Gd2Ru6Zn11 (R-3m) by r²SCAN => largest atomic moment 7.11 μB, magnetisation 0.44 T, size of the spin polarisation at Fermi level 19 %
monoclinic BrClPd (Pc, No. 7) by r2SCAN+rVV10 => calculated excess of a free layer's least direct gap over its band gap 0.26 eV, depth of a free layer's highest filled level below the vacuum's 6.44 eV, step in the vacuum level across a free layer 0.64 eV, calculated excess of a free layer's band gap over the crystal's 0.46 eV, net moment of a free layer 0 μB per nm²
CuSnCl3 (R3c) by HSE => calculated band gap 3.54 eV
trigonal Ge2LiO6Tl (P-31c, No. 163) by HSE => calculated band gap 2.42 eV
rhombohedral Fe4GaLiO8 (R3m, No. 160) by r²SCAN => formation energy -1.81 eV/atom
tetragonal Al5Ga4Lu3 (P4/mmm, No. 123) by r²SCAN => formation energy -0.47 eV/atom
BaYCo4O7 (Cm) by r2SCAN+U => largest atomic moment 2.78 μB, magnetisation 0.07 T, lead of parallel spins over the best other order -66 meV per magnetic atom; vs measured: BaYCo4O7 (orthorhombic Pbn2_1, Pna21): ordered moment = 2.19 μB (for Co, 2 K, Co in kagome layers, neutron diffraction)
tetragonal BeIn2Te4 (I-4, No. 82) by r2SCAN+rVV10 => formation energy -0.44 eV/atom
trigonal As2Te3 (P-3m1, No. 164) by r2SCAN+D4 => formation energy 0.02 eV/atom; vs measured: As2Te3 (C2/m): formation enthalpy = -9 kcal/mol (298 K)
tetragonal HfSiTa (P4/nmm, No. 129) by r²SCAN => formation energy -0.70 eV/atom
hexagonal CdLuSc (P63/mmc, No. 194) by r²SCAN => shear modulus 39.6 GPa, Young's modulus 98 GPa
hexagonal As2Cu3GeMn3 (P-62m, No. 189) by r²SCAN => net magnetic moment 0.00 μB/atom